{"formula": "dried amorphous SiO2, with strained, exposed Si and 1.4 free OH per nm²", "case": "reaction BCl3 → BCl2* + Cl* (opening one of the surface's Si-O bonds), 1.45 nm² cell, gas at 10 Pa", "xc": "transition-state theory on rev-vdW-DF2//r2SCAN+rVV10", "remark": "this method missed its lab check on sticking probabilities; one patch of a glass that a learned potential made; the product can fall back, so it assumes a further step that takes 1 s; the slab has a lower form", "base-10 logarithm of the per-site net rate in s⁻¹ at 150 °C, assuming no competing reactions": 2.5, "base-10 logarithm of the per-site net rate in s⁻¹ at 250 °C, assuming no competing reactions": 2.0, "base-10 logarithm of the per-site net rate in s⁻¹ at 350 °C, assuming no competing reactions": 0.1, "base-10 logarithm of the per-site net rate in s⁻¹ at 450 °C, assuming no competing reactions": -1.6}